DFT results

| formula | space group | system | method | ħω of O (softer of two modes perpendicular to the path, fixed host) [meV] | higher O vibrational frequency ħω normal to the jump path in a rigid host lattice [meV] |
|---|---|---|---|---|---|
| TiC | Fm-3m | O migration by the interstitial mechanism, at rest O takes a site of C and pushes that atom out, at the highest saddle for diffusion in three dimensions, O next to 4 C and 4 Ti | DFT (r2SCAN) | 71 | 71 |